Computed values

Experiment gives CuI (F-43m) an electron affinity of 2.1 eV.
Q: What does rVV10 give for the (110) γ-CuI surface (F-43m) (12.6 Å thick)?
A: The E_vac − E_CBM is 3.36 eV.

Task: estimate the r2SCAN result for Cu5SbAs2Se8 (P1) (close pair).
Answer: length of lattice vector a 7.717 angstrom, unit cell dimension b 7.689 angstrom, c-axis lattice parameter 12.73 angstrom and closest separation of the Sb atom pair 3.771 angstrom

Task: estimate the PBEsol result for the (10-10) ScRh₄Ga₃ surface (R-3m) (6.2 Å thick).
Answer: work function φ 4.27 eV

Q: What does HSE06 give for neutral V_As (site 5 of 6) in Al₇As₆Sb (R3m) (supercell of 42 atoms)?
A: The calculated occupied-unoccupied gap is 0.000 eV, the net magnetic moment of the simulation cell (spin only) is 1 μ_B and the largest local spin magnetic moment μ_spin is 0.097 μ_B.

Task: estimate the r²SCAN+SOC result for Ba₃In₂Bi₄ (C2/m).
Answer: DOS near E_F (about ±0.2 eV) 0.191 states/eV per atom

Task: estimate the PBEsol result for neutral V_In in Heusler ZrAu₂In (supercell of 32 atoms).
Answer: DOS near E_F (about ±0.4 eV) 0.353 states/eV per atom

Q: What does HSE06 give for Ti_Sn (site 2 of 2) in NbMoSn₂S₈ (Pmm2) (1-in-4 replacement) (remark: doubtful: it includes the strain energy of another functional's geometry)?
A: The substitution energy is -3.64 eV.

Q: What does r2SCAN give for neutral Ta_W in TaWMoSi₆ (I4mm) (36-atom cell, chemical potentials of the pure elements)?
A: The energy of formation is -0.19 eV.

Q: What does HSE06 give for a neutral Zn-on-Al antisite in Mg3ZnAl3Ge2 (P31m) (27-atom cell, from the pure elements) (remark: doubtful: it includes the strain energy of another functional's geometry)?
A: The energy of formation is -0.10 eV.

Task: estimate the r²SCAN-L result for SrAuP (P2₁3).
Answer: calculated direct band gap 1.097 eV

Task: estimate the r2SCAN result for K2Li2RhO4 (C2/m).
Answer: largest local spin magnetic moment μ_spin 0.566 μ_B

Task: estimate the PBEsol result for Ti4CN3 (Cmmm).
Answer: DOS near E_F (about ±0.4 eV) 0.357 states/eV per atom

Task: estimate the HISS result for neutral V_O (site 6 of 6) in LiFeO₃ (P1) (supercell of 30 atoms) (remark: not the ground state; doubtful).
Answer: calculated width of the largest electronic gap close to E_F 2.209 eV

Task: estimate the HSE06 result for La₂Zr₃Zn₂ (R3m).
Answer: DOS near E_F (about ±0.2 eV) 0.592 states/eV per atom

Task: estimate the PBEsol result for CaIn₂Ir₄Ge₄ (I-42m).
Answer: formation energy per atom -0.47 eV per atom

Q: What does r2SCAN give for a (100) film of PtPdZn4 (about 8 Å thick (on the ordered crystal's own axes), with Mg for the outermost Zn)?
A: The work function φ is 3.08 eV.